With transition-state theory on HSE06-D3(BJ)//r²SCAN+rVV10, we obtain for HfCl4 adsorbed on a full inhibitor layer of acetic acid (bound by AcOH + OH* → C2H3O2* + H2O; 3.4 per nm²) on amorphous SiO₂ with 4.1 OH/nm² (1.45 nm² supercell, gas pressure 10 Pa) (remark: not checked against measurements; one patch of a glass that a learned potential made; the slab has a lower form; with estimated vibrations) a log10 of the equilibrium fractional coverage by the intact molecule at 250 °C, ignoring reactions of -0.6. Calculations on trimethylamine adsorbed on bare Mo(110) (1.12 nm² cell, gas at 10 Pa) with transition-state theory on rev-vdW-DF2//r²SCAN+rVV10 (remark: this method missed its lab check on desorption) yield a log10 of the equilibrium fractional coverage by the intact molecule at 250 °C, ignoring reactions of -1.9. With transition-state theory on optB88-vdW//r²SCAN+rVV10, we obtain for MoCl5 adsorbed on a full inhibitor layer of aniline (bound by aniline + OH* → C6H6N* + H2O; 2.7 per nm²) on amorphous TiO₂ with 4.1 OH/nm² (1.46 nm² supercell, gas pressure 10 Pa) (remark: not checked against measurements; its electronic state is in doubt; one patch of a glass that a learned potential made; with estimated vibrations) a log10 of the equilibrium fractional coverage by the intact molecule at 400 °C, ignoring reactions of -3.5. Calculations on pentakis(dimethylamido)tantalum adsorbed on a full inhibitor layer of butanethiol (bound by BuSH → C4H9S* + ½ H2; 5.7 per nm²), less one molecule per cell, on pristine Ru(0001) (1.57 nm² supercell, gas pressure 10 Pa) with transition-state theory on r²SCAN+rVV10 (remark: not checked against measurements; with estimated vibrations) yield a log10 of the equilibrium fractional coverage by the intact molecule at 250 °C, ignoring reactions of -10.0. With transition-state theory on rev-vdW-DF2//r²SCAN+rVV10, we obtain for bis(ethylcyclopentadienyl)ruthenium adsorbed on a full inhibitor layer of acetylacetone (enol) (bound by Hacac + OH* → C5H7O2* + H2O; 3.1 per nm²) on amorphous Ta₂O₅ with 4.7 OH/nm² (1.27 nm² supercell, gas pressure 10 Pa) (remark: not checked against measurements; crowded by its periodic images; one patch of a glass that a learned potential made; the slab has a lower form; with estimated vibrations) a log10 of the equilibrium fractional coverage by the intact molecule at 250 °C, ignoring reactions of -7.5. Calculations on HfCl4 adsorbed on a full inhibitor layer of ethanol (bound by EtOH → C2H5O* + ½ H2; 4.7 per nm²) on pristine Cu(111) (1.48 nm² supercell, gas pressure 10 Pa) with transition-state theory on rev-vdW-DF2//r²SCAN+rVV10 (remark: not checked against measurements; with estimated vibrations) yield a log10 of the equilibrium fractional coverage by the intact molecule at 250 °C, ignoring reactions of -10.4. With transition-state theory on r²SCAN+rVV10, we obtain for 3-hexyne adsorbed on hydroxylated monoclinic ZrO₂ (-111) surface with a bridging OH density of 4.5 nm⁻² (1.33 nm² supercell, gas pressure 10 Pa) (remark: not checked against measurements) a log10 of the equilibrium fractional coverage by the intact molecule at 250 °C, ignoring reactions of -5.8. Calculations on bis(ethylcyclopentadienyl)ruthenium adsorbed on a full inhibitor layer of (dimethylamino)trimethylsilane (bound by SiMe3(NMe2) + H* → SiC3H9* + C2H7N; 2.5 per nm²) on amorphous HfO2 with 6.7 OH per nm² (1.19 nm² cell, gas at 10 Pa) with transition-state theory on HSE06-D3(BJ)//r²SCAN+rVV10 (remark: not checked against measurements; one patch of a glass that a learned potential made; with estimated vibrations) yield a log10 of the equilibrium fractional coverage by the intact molecule at 250 °C, ignoring reactions of -5.5. Calculations on tricarbonyl(cycloheptatriene)molybdenum adsorbed on a full inhibitor layer of acetylacetone (enol) (bound by Hacac + OH* → C5H7O2* + H2O; 3.6 per nm²), less one molecule per cell, on amorphous Al₂O₃ with 7.2 OH/nm² (1.11 nm² supercell, gas pressure 10 Pa) with transition-state theory on HSE06-D3(BJ)//r²SCAN+rVV10 (remark: not checked against measurements; one patch of a glass that a learned potential made; the slab has a lower form; with estimated vibrations) yield a log10 of the equilibrium fractional coverage by the intact molecule at 250 °C, ignoring reactions of -7.8. With transition-state theory on rev-vdW-DF2//r²SCAN+rVV10, we obtain for tricarbonyl(trimethylenemethane)ruthenium adsorbed on a full inhibitor layer of butanal (bound by butanal → C4H7O* + ½ H2; 5.6 per nm²), less one molecule per cell, on bare TiN(100) (1.78 nm² cell, gas at 10 Pa) (remark: not checked against measurements; with estimated vibrations) a log10 of the equilibrium fractional coverage by the intact molecule at 250 °C, ignoring reactions of -11.4. With transition-state theory on HSE06-D3(BJ)//r²SCAN+rVV10, we obtain for H2 adsorbed on AlN(0001), with NH2 on three in four of the top Al atoms and NH3 on the rest, carrying the product of N-H* + MoF6 → N-MoF5* + HF (1.00 nm² cell, gas at 10 Pa) (remark: not checked against measurements; the polar slab has an unscreened field; the precursor's own reaction is doubtful; the reference surface relaxed to a lower form) a log10 of the equilibrium fractional coverage by the intact molecule at 250 °C, ignoring reactions of -7.7. Calculations on tricarbonyl(cycloheptatriene)molybdenum adsorbed on β-Si3N4(0001) with 6.0 OH and 6.0 NH per nm² (1.50 nm² cell, gas at 10 Pa) with transition-state theory on rev-vdW-DF2//r²SCAN+rVV10 (remark: not checked against measurements; the slab has a lower form) yield a log10 of the equilibrium fractional coverage by the intact molecule at 250 °C, ignoring reactions of -8.8. With transition-state theory on optB88-vdW//r²SCAN+rVV10, we obtain for MoOCl4 adsorbed on a full inhibitor layer of aniline (bound by aniline → C6H6N* + ½ H2; 2.0 per nm²) on pristine W(110) (1.48 nm² supercell, gas pressure 10 Pa) (remark: not checked against measurements; with estimated vibrations) a log10 of the equilibrium fractional coverage by the intact molecule at 400 °C, ignoring reactions of 0.0. Calculations on methylsilane adsorbed on silicon (100) surface, 2×1 dimer reconstruction, with one chlorine atom on each dimer atom (1.18 nm² supercell, gas pressure 10 Pa) with transition-state theory on ωB97M-V//r²SCAN+rVV10 (remark: not checked against measurements) yield a log10 of the equilibrium fractional coverage by the intact molecule at 250 °C, ignoring reactions of -8.9. With transition-state theory on r²SCAN+rVV10, we obtain for aniline adsorbed on amorphous MoO₃ with 4.1 × 10¹⁴ OH/cm² (model of Mo native oxide) (1.46 nm² supercell, gas pressure 10 Pa) (remark: not checked against measurements; an electron probably moves on adsorption; one patch of a glass that a learned potential made; the adsorbed molecule is an ion) a log10 of the equilibrium fractional coverage by the intact molecule at 250 °C, ignoring reactions of -2.3. With transition-state theory on rev-vdW-DF2//r²SCAN+rVV10, we obtain for tricarbonyl(trimethylenemethane)ruthenium adsorbed on a full inhibitor layer of acetylacetone (enol) (bound by Hacac → C5H7O2* + ½ H2; 2.7 per nm²) on bare Co(0001) (1.47 nm² cell, gas at 10 Pa) (remark: not checked against measurements; with estimated vibrations) a log10 of the equilibrium fractional coverage by the intact molecule at 250 °C, ignoring reactions of -10.2.